Compound; Space group; Case; Method; Result
La3HfAs5; P63/mcm; no spin; DFT (r2SCAN); E_form -1.5 eV/atom
thortveitite-type Tm2Si2O7; -; -; DFT-PBE; E_form -3.3 eV/atom
orthorhombic strontium aluminum fluoride SrAlF5; No. 19; -; DFT (r2SCAN); "mass per unit volume 4.07 g/cc; decomposition energy (negative if stable) 9 meV/atom; atomization energy per atom 5.44 eV/atom"
tetragonal yttrium platinum germanide YPtGe; No. 109; -; DFT (r2SCAN); E_form -1.2 eV/atom
hexagonal Ti2AsO; No. 194; -; DFT-PBE; bulk modulus 161 GPa
monoclinic PSF3; No. 14; -; r²SCAN+D4; mean atomic volume 18 Å³ per atom
Ta3C2P; P63/mmc; -; DFT (r2SCAN); "mass per unit volume 13.18 g/cc; decomposition energy (negative if stable) 57 meV/atom; atomization energy per atom 7.83 eV/atom; N(EF) 0.35 per eV per atom"
hexagonal La-Pt-Bi compound LaPtBi; No. 189; spin polarization neglected; DFT-PBE; "mass per unit volume 11.43 g/cc; atomization energy per atom 5.01 eV/atom; N(EF) 0.57 per eV per atom"